Simulation summary

Within MS-B86bl, LaIrSbO6 (P312) is found to have a power reflection coefficient at 589 nm of 17.05 %, a real refractive index (589 nm) of 2.397, an extinction coefficient κ (λ = 589 nm) of 0.141, a real refractive index (193 nm) of 2.484 and an extinction coefficient κ (λ = 193 nm) of 1.394.

Within OFR2, AgTa (Pm-3m) is found to have a power reflection coefficient at 589 nm of 53.91 %, a real refractive index (589 nm) of 2.435, an extinction coefficient κ (λ = 589 nm) of 3.055, a real refractive index (193 nm) of 2.160 and an extinction coefficient κ (λ = 193 nm) of 2.475.

Within r²SCAN, InNi₄Si₃Y₂ (P-4m2) is found to have a power reflection coefficient at 589 nm of 46.52 %, a real refractive index (589 nm) of 2.531, an extinction coefficient κ (λ = 589 nm) of 2.542, a real refractive index (193 nm) of 1.860 and an extinction coefficient κ (λ = 193 nm) of 2.185.

AgCd2GaO4 (Fmm2) was studied in PBEsol, where its power reflection coefficient at 589 nm equals 14.80 %, its real refractive index (589 nm) equals 2.103, its extinction coefficient κ (λ = 589 nm) equals 0.495, its real refractive index (193 nm) equals 1.974 and its extinction coefficient κ (λ = 193 nm) equals 0.784.

Within optPBE-vdW, Mg₃Te₄Y (Cmmm) (+3% (001) biaxial strain) is found to have a power reflection coefficient at 589 nm of 26.88 %, a real refractive index (589 nm) of 3.128, an extinction coefficient κ (λ = 589 nm) of 0.270, a real refractive index (193 nm) of 1.191 and an extinction coefficient κ (λ = 193 nm) of 1.999.

V5RhCd2 (P-4m2) was studied in r²SCAN, where its power reflection coefficient at 589 nm equals 60.85 %, its real refractive index (589 nm) equals 3.163, its extinction coefficient κ (λ = 589 nm) equals 3.872, its real refractive index (193 nm) equals 1.036 and its extinction coefficient κ (λ = 193 nm) equals 2.077.

Within r²SCAN, Ge₂IrPd₂SiTi₃ (Amm2) is found to have a power reflection coefficient at 589 nm of 48.65 %, a real refractive index (589 nm) of 3.484, an extinction coefficient κ (λ = 589 nm) of 2.652, a real refractive index (193 nm) of 1.677 and an extinction coefficient κ (λ = 193 nm) of 2.087.

Within BEEF-vdW, SrCaFeSnO6 (F-43m) is found to have a power reflection coefficient at 589 nm of 36.40 %, a real refractive index (589 nm) of 1.718, an extinction coefficient κ (λ = 589 nm) of 1.848, a real refractive index (193 nm) of 1.942 and an extinction coefficient κ (λ = 193 nm) of 1.067.

Within PBEsol, CrPbRh₂ (I4/mmm) is found to have a power reflection coefficient at 589 nm of 65.14 %, a real refractive index (589 nm) of 3.768, an extinction coefficient κ (λ = 589 nm) of 4.528, a real refractive index (193 nm) of 1.596 and an extinction coefficient κ (λ = 193 nm) of 1.929.

InB3NP3 (Pm) (at 6 GPa) was studied in r²SCAN, where its power reflection coefficient at 589 nm equals 33.77 %, its real refractive index (193 nm) equals 1.658 and its extinction coefficient κ (λ = 193 nm) equals 2.143.

NbCo2Ag (Pm-3m) was studied in LAK, where its power reflection coefficient at 589 nm equals 56.52 %, its real refractive index (589 nm) equals 3.977, its extinction coefficient κ (λ = 589 nm) equals 3.437, its real refractive index (193 nm) equals 1.074 and its extinction coefficient κ (λ = 193 nm) equals 2.066.

Within TPSS, Al5NAs2Sb2 (Cm) (at 2 GPa) is found to have a power reflection coefficient at 589 nm of 30.91 %, a real refractive index (589 nm) of 3.473, an extinction coefficient κ (λ = 589 nm) of 0.316, a real refractive index (193 nm) of 1.258 and an extinction coefficient κ (λ = 193 nm) of 2.487.